atomic Br adsorbed on Ru(0001), with a quarter layer of O in hcp hollows (2×2), 0.99/nm² coverage; r²SCAN+rVV10; shortest bond from adsorbate Br to surface Ru: 2.60 Å